| compound | symmetry | experiment | theory | remark | result |
|---|---|---|---|---|---|
| tetragonal MgNiO2 | #141 | - | rigid-ion Morse (force field) | not the ground state | shear modulus (Hill average) 108.8 GPa; Young's modulus (Hill average) 271.9 GPa; elastic constant C11 321.7 GPa; elastic constant C12 111.1 GPa; elastic constant C13 111.0 GPa; elastic constant C33 322.8 GPa |
| tetragonal Li2TlPO4 | #121 | - | SevenNet-l3i5+D3(BJ) (machine-learned potential) | - | shear modulus (Hill average) 9.99 GPa; Young's modulus (Hill average) 28.43 GPa; elastic constant C11 92.42 GPa; elastic constant C12 68.74 GPa; elastic constant C13 36.71 GPa; elastic constant C33 89.52 GPa |
| RbIBr | C2/m | - | MACE-MPA-0 (machine-learned potential) | - | shear modulus (Hill average) 3.51 GPa; Young's modulus (Hill average) 9.11 GPa; highest zone-centre vibration of the computed cell 187.6 cm⁻¹; Poisson's ratio (Hill average) 0.299; longitudinal speed of sound in a polycrystal 1.933 km/s; transverse speed of sound in a polycrystal 1.035 km/s |
| tetragonal Li2BaHfO4 | #121 | - | MACE-MPA-0 (machine-learned potential) | - | shear modulus (Hill average) 27.90 GPa; Young's modulus (Hill average) 73.05 GPa; elastic constant C11 133.0 GPa; elastic constant C12 45.12 GPa; elastic constant C13 35.50 GPa; elastic constant C33 89.24 GPa |
| AlTaW4 | Cmmm | - | EAM (force field) | - | shear modulus (Hill average) 102.4 GPa; Young's modulus (Hill average) 265.6 GPa; Poisson's ratio (Hill average) 0.297; longitudinal speed of sound in a polycrystal 4.742 km/s; transverse speed of sound in a polycrystal 2.549 km/s; elastic Debye temperature 332.4 K |
| orthorhombic gallium arsenide | #36 | GaAs (F-43m): Poisson's ratio = 0.24, transverse speed of sound = 3.35 km/s (single crystal, 300 K, piezoelectrically active shear mode); GaAs (cubic, F-43m): longitudinal speed of sound = 5.2 km/s; GaAs (phase not stated): shear modulus = 46.6 GPa (isotropic average); GaAs (zincblende, F-43m): Young's modulus = 120 GPa, Debye temperature = 344 K (300 K) | PBEsol | - | shear modulus (Hill average) 42.36 GPa; Young's modulus (Hill average) 105.6 GPa; Poisson's ratio (Hill average) 0.246; longitudinal speed of sound in a polycrystal 4.872 km/s; transverse speed of sound in a polycrystal 2.828 km/s; elastic Debye temperature 330.1 K |
| hexagonal SrAgAuAl3 | #194 | - | PET-OMAD-S (machine-learned potential) | - | shear modulus (Hill average) 43.66 GPa; Young's modulus (Hill average) 110.5 GPa; highest zone-centre vibration of the computed cell 361.2 cm⁻¹; energy of mixing from SrAg2Al3 and SrAu2Al3 in the P6/mmm structure -0.674 meV/atom; Poisson's ratio (Hill average) 0.265; longitudinal speed of sound in a polycrystal 4.514 km/s |
| WTiPd4 | P4/mmm | - | PET-OMAD-S (machine-learned potential) | - | shear modulus (Hill average) 74.32 GPa; Young's modulus (Hill average) 198.0 GPa; elastic constant C11 308.9 GPa; elastic constant C12 115.3 GPa; elastic constant C13 160.3 GPa; elastic constant C33 280.1 GPa |
| tetragonal CaCoGeSi2 | #107 | - | PET-OMat-S (machine-learned potential) | - | shear modulus (Hill average) 40.78 GPa; Young's modulus (Hill average) 106.5 GPa; elastic constant C11 128.4 GPa; elastic constant C12 65.01 GPa; elastic constant C13 69.02 GPa; elastic constant C33 172.1 GPa |
| MoWPt8 | P4/m | - | MACE-MPA-0 (machine-learned potential) | - | shear modulus (Hill average) 106.5 GPa; Young's modulus (Hill average) 284.5 GPa; highest zone-centre vibration of the computed cell 166.1 cm⁻¹; energy of mixing from MoPt4 and WPt4 in the I4/m structure -1.245 meV/atom; Poisson's ratio (Hill average) 0.335; longitudinal speed of sound in a polycrystal 4.669 km/s |
| tetragonal Zr5Ni3 | #123 | - | PET-OMat-S (machine-learned potential) | - | shear modulus (Hill average) 32.84 GPa; Young's modulus (Hill average) 89.83 GPa; elastic constant C11 167.4 GPa; elastic constant C12 85.36 GPa; elastic constant C13 94.52 GPa; elastic constant C33 138.0 GPa |
| monoclinic SnSi5 | #10 | - | r2SCAN | - | shear modulus (Hill average) 58.23 GPa; Young's modulus (Hill average) 141.9 GPa; Poisson's ratio (Hill average) 0.218; Vickers hardness (empirical estimate) 8.793 GPa; longitudinal speed of sound in a polycrystal 7.072 km/s; transverse speed of sound in a polycrystal 4.244 km/s |